DFT results

Calculations on a sheet of SnS2 with DFT (r2SCAN) yield an ionization energy of 7.13 eV.

With DFT-PBEsol, we obtain for HfTi5N6 in C2/m, #12 (uniaxial strain ∥ [100]: +1.6%, transverse dimensions constant) a calculated band gap of 0.00 eV.

Calculations on Be2Cd4SeTe5 in Pmm2, #25 with DFT-PBEsol yield a volume of 28.9 Å³ per atom.

With HSEsol, we obtain for an ultrathin sheet of CuAlTe2 (copper aluminum telluride) a calculated smallest direct gap of 1.996 eV.